Calculated properties

A pair made of Zn incorporated on the Ga sublattice and Zn incorporated on the Ga sublattice (ZnGa–ZnGa) in hexagonal GaN (lowest-energy configuration for each charge state) was studied in HSE06 (remark: it may have changed its form; not checked against measurements), where its transition level above the valence band top at +2% biaxial strain in the (001) plane (0/-1) equals 0.253 eV.